Simulation summary

According to r²SCAN, Ga3Hf5 in P6_3/mcm (under biaxial strain of -0.8% in the (0001) plane) has a lattice strain perpendicular to the (0001) planes of 0.478 %. At the PET-OMat-S (machine-learned potential) level, 15R-ZnS in R3m shows an energy relative to the P3m1 phase of 1.08 meV/atom.